We ran HSE06 on Al$_5$AsSe$_2$Te$_2$ in Immm (remark: doubtful: the cell and its end members may not have kept one structure) and found that its alloy formation enthalpy from the Immm parent compounds Al$_5$AsSe$_4$ and Al$_5$AsTe$_4$ is 14.27 meV per atom.